Q: What does r2SCAN meta-GGA give for Bi1 La4 S7 in P-4m2?
A: The density of states within about 0.4 eV of the Fermi level is 0.207 states/eV per atom.

Task: estimate the GGA-PBEsol result for As3 Ba2 Cu3 Sr1 in R32 (R32 atomic arrangement with 42% mixed pairs).
Answer: density of states within about 0.4 eV of the Fermi level 0.298 states/eV per atom and energy relative to the R32 order with 67% unlike pairs -4.099 meV/atom

Q: What does r2SCAN meta-GGA give for CuAl2O4 spinel?
A: The density of states within about 0.4 eV of the Fermi level is 0.424 states/eV per atom, the spin polarisation near the Fermi level is -96.63 % and the largest spin moment on one atom is 0.666 μB.

Task: estimate the r2SCAN meta-GGA result for O4 Sc1 W1 in I41/a (remark: doubtful: the average over energy may be far from the value at the Fermi level itself, and can even change the other way).
Answer: density of states within about 0.4 eV of the Fermi level 0.487 states/eV per atom

Q: What does MS1 give for Ti3MoSi4C8 in R3m (at 6 GPa)?
A: The density of states within about 0.4 eV of the Fermi level is 0.210 states/eV per atom.

Task: estimate the GGA-PBEsol result for PdNi5Te6Se2 in R3m.
Answer: density of states within about 0.4 eV of the Fermi level 0.599 states/eV per atom

Q: What does r2SCAN meta-GGA give for Mn4 Ta1 Ti3 in Fmmm?
A: The density of states within about 0.4 eV of the Fermi level is 1.087 states/eV per atom and the energy relative to the Pmmm order is -4.372 meV/atom.

Task: estimate the r2SCAN meta-GGA result for Ta3 W13 in Amm2 (uniaxially strained by +2% along [010], zero transverse strain).
Answer: density of states within about 0.4 eV of the Fermi level 0.366 states/eV per atom, energy relative to the unstrained cell 9.114 meV/atom and uniaxial stress, positive in tension 8.962 GPa

Q: What does HSE06 hybrid DFT give for Al5 As5 Sc1 Se1 in P1?
A: The density of states within about 0.4 eV of the Fermi level is 0.132 states/eV per atom.

Task: estimate the optPBE-vdW result for Au2 Ga3 Zn1 in Pn-3m (remark: doubtful).
Answer: density of states within about 0.4 eV of the Fermi level 0.364 states/eV per atom

Task: estimate the TASK result for Ba3 N6 W2 in I4/mmm.
Answer: density of states within about 0.4 eV of the Fermi level 0.092 states/eV per atom

Task: estimate the GGA-PBEsol result for Ge1 Nb2 O8 Zr1 in I-42m.
Answer: density of states within about 0.4 eV of the Fermi level 0.476 states/eV per atom

Q: What does TM give for PuTl3 in Pm-3m?
A: The density of states within about 0.4 eV of the Fermi level is 1.792 states/eV per atom and the largest spin moment on one atom is 5.497 μB.

Q: What does r2SCAN+rVV10 give for Bi3 O9 Ru2 Sc1 in C2/m?
A: The density of states within about 0.4 eV of the Fermi level is 0.272 states/eV per atom, the spin polarisation near the Fermi level is -71.49 % and the largest spin moment on one atom is 0.761 μB.

Task: estimate the HSE06 hybrid DFT result for W3InO9 in P6mm.
Answer: density of states within about 0.4 eV of the Fermi level 0.099 states/eV per atom

Task: estimate the HSE12 result for As3 In1 Ti4 in P63/mmc (+3% isotropic strain within the (11-20) plane).
Answer: density of states within about 0.4 eV of the Fermi level 0.392 states/eV per atom

Q: What does optB88-vdW give for Mo2 Nb1 W5 in P4/mmm?
A: The density of states within about 0.4 eV of the Fermi level is 0.472 states/eV per atom.

Task: estimate the rev-vdW-DF2 result for Hf1 Ni3 P4 Pd1 Ti2 in Pm (at 4 GPa).
Answer: density of states within about 0.4 eV of the Fermi level 0.370 states/eV per atom

Task: estimate the r2SCAN+SOC result for La3 Mg4 Sr1 in I4/mmm.
Answer: density of states within about 0.4 eV of the Fermi level 1.004 states/eV per atom

Q: What does DFT-LDA give for ordered Si1.5Ge0.5C in Cm (+0.75% isotropic strain within the (001) plane)?
A: The density of states within about 0.4 eV of the Fermi level is 0.138 states/eV per atom, the energy relative to the unstrained cell is 1.294 meV/atom and the mean in-plane stress, positive in tension is 2.081 GPa.

Task: estimate the r2SCAN meta-GGA result for Hf5Al3 in I4/mcm.
Answer: density of states within about 0.4 eV of the Fermi level 0.945 states/eV per atom

Q: What does vdW-DF2 give for tetragonal Mo5Si3 in I4/mcm (at 6 GPa)?
A: The density of states within about 0.4 eV of the Fermi level is 0.647 states/eV per atom.

Task: estimate the GGA-PBEsol result for B5 Ga1 P6 in P3m1 (-3% isotropic strain within the (10-10) plane).
Answer: density of states within about 0.4 eV of the Fermi level 0.087 states/eV per atom, energy relative to the unstrained cell 28.64 meV/atom and mean in-plane stress, positive in tension -12.51 GPa

Q: What does HSE03 give for Ag6 Bi1 Ni3 Sn2 in P3m1 (cell parameters taken from Ni3Cu6Sn2Bi)?
A: The density of states within about 0.4 eV of the Fermi level is 0.271 states/eV per atom.

Q: What does r2SCAN meta-GGA give for Mo2 Se8 Ta1 W1 in P-6m2 ((0001)-plane biaxial strain: +3%, cell clamped out of plane)?
A: The density of states within about 0.4 eV of the Fermi level is 0.198 states/eV per atom.

Q: What does DFT-LDA give for Bi1 In1 in P2/m (P2/m atomic arrangement with 50% mixed pairs)?
A: The density of states within about 0.4 eV of the Fermi level is 0.480 states/eV per atom.

Task: estimate the SCAN+rVV10 result for Al13 C2 in R-3m.
Answer: density of states within about 0.4 eV of the Fermi level 0.321 states/eV per atom

Q: What does HISS give for Ca4 Cu5 In2 Zn1 in Amm2 (cell parameters taken from Ca4ZnCu5Al2)?
A: The density of states within about 0.4 eV of the Fermi level is 0.323 states/eV per atom.

Task: estimate the r2SCAN+D3(BJ)-ATM+SOC result for C10H6Br2AgAt4N2 in P-1 (at 1 GPa) (remark: doubtful: the average over energy may be far from the value at the Fermi level itself, and can even change the other way).
Answer: density of states within about 0.4 eV of the Fermi level 0.198 states/eV per atom

Task: estimate the GGA-PBEsol result for C1 Ga1 La1 Sc1 Y1 in Pmmm (+1.6% isotropic strain within the (001) plane).
Answer: density of states within about 0.4 eV of the Fermi level 0.582 states/eV per atom, energy relative to the unstrained cell 5.063 meV/atom and mean in-plane stress, positive in tension 2.460 GPa

Q: What does HSE06 hybrid DFT give for ordered Sn0.375Si0.625C in P3m1?
A: The density of states within about 0.4 eV of the Fermi level is 0.146 states/eV per atom.

Q: What does GGA-PBEsol give for In1 Mn1 Pd6 in I4mm?
A: The density of states within about 0.4 eV of the Fermi level is 0.787 states/eV per atom, the spin polarisation near the Fermi level is 7.37 % and the largest spin moment on one atom is 3.865 μB.